First-principles data

Serenity (CCSD(T)-in-PBE projector embedding) gives CH3SH on a Ge–Ge dimer of Ge(100) an intact-molecule binding energy E_b of 0.912 eV, an E_a (H transfer) of 0.221 eV, a binding energy for dissociative adsorption of 2.63 eV and an energy released on dissociation of 1.71 eV.
RPBE gives a (102) slab of Ru2GaGe (P4/mmm, no. 123) a H adsorption energy (RPBE) of -0.19 eV, an energy of adsorption of CH3 (GGA-RPBE) of 0.93 eV and an energy of adsorption of H minus that of CH3 using the Hammer–Hansen–Nørskov revised PBE (RPBE) functional of -1.12 eV.
r2SCAN gives the (101) surface of AcInSi (Imma) a surface energy σ of 0.78 J/m^2.
r2SCAN+rVV10 predicts that Li2SnPoO6 (R3, no. 146) has a net magnetic moment μ of 0.00 μB per atom.
VASP (PBE+U) gives GaN containing silicon as an impurity a defect level position above E_v of 1.538 eV, a log₁₀ of the hole capture coefficient C_p of -13.6 cm³/s and a photoluminescence (PL) transition energy of 1.46 eV.
r2SCAN gives LaNi2Be2 (I4/mmm, no. 139) a formation energy per atom of -0.21 eV/atom.
r2SCAN+rVV10 gives a (010) slab of LaIr (Cmcm, no. 63) a work function Φ of 2.82 eV.
r2SCAN gives the (102) surface of RaPd2P2 (P4/nmm) a surface energy σ of 0.64 J/m^2.